Within r2SCAN meta-GGA, a Zn atom (bonded to 4 O at 1.88 to 2.10 Å) (the lower in coupling of 2 such) in amorphous Ga-Zn-O with Ga:Zn = 1:2 (defect-free, quenched sample 7) (remark: such values missed their lab check; a learned potential made the glass) is found to have a quadrupole coupling C_Q of ⁶⁷Zn of 21.3 MHz and a field-gradient asymmetry η of 0.66.
Within LAK on r²SCAN geometries, a Zn atom (bonded to 4 O; 2.74 Å from the defect) at an O vacancy holding two H (charge +2; as one H on metal and a hydroxyl; the missing O was bonded to 2 Ga and 1 Zn; nearest metals Ga at 1.8 Å, Ga at 1.9 Å, Zn at 2.6 Å, Zn at 3.2 Å and Ga at 3.4 Å) in amorphous In-Ga-Zn oxide (In:Ga:Zn = 1:3:6) (remark: such values missed their lab check; a learned potential made the glass) is found to have a quadrupole coupling C_Q of ⁶⁷Zn of 19.3 MHz.
Within HSE06 on r²SCAN geometries, a Zn atom (bonded to 4 O at 1.96 to 2.01 Å) in amorphous Ga-Zn-O with Ga:Zn = 1:5 (defect-free, quenched sample 6) (remark: such values missed their lab check; a learned potential made the glass; the sign means little, as η is near 1) is found to have a quadrupole coupling C_Q of ⁶⁷Zn of -11.7 MHz.
Within LAK on r²SCAN geometries, a Zn atom (bonded to 4 O; 3.71 Å from the defect) at an O vacancy (charge +2; the missing O was bonded to 1 In and 3 Zn; nearest metals Zn at 2.2 Å, In at 2.3 Å, Zn at 2.3 Å, Zn at 2.5 Å and Zn at 3.3 Å) in amorphous In-Zn oxide (In:Zn = 1:5) (remark: such values missed their lab check; a learned potential made the glass) is found to have a quadrupole coupling C_Q of ⁶⁷Zn of 11.2 MHz.